Simulation summary

Formula; Space group; System; Method; Remark; Result
ordered Sr2Al2.5Ga0.5; Amm2; -; rMS-RPBEl; doubtful: it includes the strain energy of another functional's geometry; ΔHf -0.23 eV/atom
AsCaPt2; I-42d; -; HSEsol+SOC; -; calculated Eg 0.00 eV
HfPt2S8Sn; C2/m; C2/m ordered phase, 67% dissimilar pairs; PET-OMAD-S+D3(BJ) (machine-learned potential); -; volume 19.6 Å³ per atom
Sc2Cr2CSi2; C2/m; -; SevenNet-l3i5 (machine-learned potential); doubtful: it relaxed to a cell whose proportions differ from the given one's by over 8%; "Hill shear modulus 59.70 GPa; E_VRH 159.7 GPa; Poisson's ratio (Voigt–Reuss–Hill average) 0.338; aggregate compressional wave velocity VP 7.420 km s⁻¹; aggregate shear-wave velocity VS 3.672 km s⁻¹; Debye temperature from elastic constants 508.6 K"
Bi2Cu4InNi5; Cm; lattice parameters set to Ni5AgCu4Bi2 values; HSE06; -; calculated Eg 0.00 eV
Mg2AgGaTe3Se; P1; -; PBEsol; -; volume 29.9 Å³ per atom
Ba4Hf3Se10; I4/mmm; lattice parameters set to Ba4Hf3S10 values; r2SCAN; -; "avg. NN distance rNN 2.679 Å; first-shell ⟨d⟩ at the Se site 2.518 Å"
ordered Mg0.5Zn0.5O; Pna21; -; PBEsol; -; E − E(Pm ordering) -1.076 meV/atom